DFT results

amorphous Ge39Se53S8 | r2SCAN+rVV10 (remark: a learned potential made the glass; this method failed its lab check; its conductivities tend to be low) | Allen-Feldman thermal conductivity at 600 K: 0.175 W/m-K
amorphous Ti69Nb19Hf12 oxide | r2SCAN+rVV10 (remark: a learned potential made the glass; this method failed its lab check; its conductivities tend to be low) | Allen-Feldman thermal conductivity at 600 K: 1.24 W/m-K
non-crystalline Ge16Sb19Te22Se43 (at.%) | r2SCAN+rVV10 (remark: a learned potential made the glass; this method failed its lab check; its conductivities tend to be low) | Allen-Feldman thermal conductivity at 100 K: 0.128 W/m-K | Allen-Feldman thermal conductivity at 150 K: 0.134 W/m-K | Allen-Feldman thermal conductivity at 200 K: 0.137 W/m-K | Allen-Feldman thermal conductivity at 250 K: 0.138 W/m-K | Allen-Feldman thermal conductivity at 400 K: 0.139 W/m-K | Allen-Feldman thermal conductivity at 500 K: 0.140 W/m-K
non-crystalline Ge36Si15Sb18Se31 (at.%) | r2SCAN+rVV10 (remark: a learned potential made the glass; this method failed its lab check; its conductivities tend to be low) | Allen-Feldman thermal conductivity at 600 K: 0.189 W/m-K
non-crystalline Se50Ge25Sb25 | r2SCAN+rVV10 (remark: a learned potential made the glass; this method failed its lab check; its conductivities tend to be low) | Allen-Feldman thermal conductivity at 100 K: 0.153 W/m-K | Allen-Feldman thermal conductivity at 150 K: 0.162 W/m-K | Allen-Feldman thermal conductivity at 200 K: 0.166 W/m-K | Allen-Feldman thermal conductivity at 250 K: 0.168 W/m-K | Allen-Feldman thermal conductivity at 400 K: 0.170 W/m-K | Allen-Feldman thermal conductivity at 500 K: 0.170 W/m-K
amorphous Zn51Ga49 oxide | r2SCAN+rVV10 (remark: a learned potential made the glass; this method failed its lab check; its conductivities tend to be low) | Allen-Feldman thermal conductivity at 600 K: 0.894 W/m-K
non-crystalline Si0.51Sr0.3Zr0.19O1.258N0.295 | r2SCAN+rVV10 (remark: a learned potential made the glass; this method failed its lab check; its conductivities tend to be low) | Allen-Feldman thermal conductivity at 100 K: 0.370 W/m-K | Allen-Feldman thermal conductivity at 150 K: 0.483 W/m-K | Allen-Feldman thermal conductivity at 200 K: 0.559 W/m-K | Allen-Feldman thermal conductivity at 250 K: 0.613 W/m-K | Allen-Feldman thermal conductivity at 400 K: 0.707 W/m-K | Allen-Feldman thermal conductivity at 500 K: 0.741 W/m-K
non-crystalline In14As5Te9Se72 (at.%) | r2SCAN+rVV10 (remark: a learned potential made the glass; this method failed its lab check; its conductivities tend to be low) | Allen-Feldman thermal conductivity at 600 K: 0.157 W/m-K
non-crystalline (HfO2)0.533(Y2O3)0.212(TiO2)0.255 | r2SCAN+rVV10 (remark: a learned potential made the glass; this method failed its lab check; its conductivities tend to be low) | Allen-Feldman thermal conductivity at 100 K: 0.421 W/m-K | Allen-Feldman thermal conductivity at 150 K: 0.589 W/m-K | Allen-Feldman thermal conductivity at 200 K: 0.713 W/m-K | Allen-Feldman thermal conductivity at 250 K: 0.802 W/m-K | Allen-Feldman thermal conductivity at 400 K: 0.945 W/m-K | Allen-Feldman thermal conductivity at 500 K: 0.988 W/m-K
non-crystalline Ge12Sb19Se69 (at.%) | r2SCAN+rVV10 (remark: a learned potential made the glass; this method failed its lab check; its conductivities tend to be low) | Allen-Feldman thermal conductivity at 600 K: 0.147 W/m-K
amorphous Al55Si45 oxide | r2SCAN+rVV10 (remark: a learned potential made the glass; this method failed its lab check; its conductivities tend to be low) | Allen-Feldman thermal conductivity at 600 K: 1.30 W/m-K
non-crystalline (SiO2)0.783(BaO)0.159(B2O3)0.058 | r2SCAN+rVV10 (remark: a learned potential made the glass; this method failed its lab check; its conductivities tend to be low) | Allen-Feldman thermal conductivity at 600 K: 0.885 W/m-K